{"formula": "zinc blende gallium monoarsenide", "sg": "F-43m, cubic", "case": "H(i), charge 0, spin 1/2, about C3v symmetry, nucleus: As with 1 H at 1.71 Å and 3 Ga at 2.42 Å, with the most spin", "xc": "PBEsol on HSE06 geometries", "remark": "this charge is never the stable one", "⁷⁵As NQCC [MHz]": 92.9, "site spin magnetisation (Voronoi-cell integration) [electrons]": 0.244}